Calculated properties

Crystal	Symmetry	Theory	Remark	Maximum zone-center phonon frequency (no LO-TO splitting) [cm-1]
InSb3Se2Te4	R3m, rhombohedral	rVV10	without LO-TO splitting	169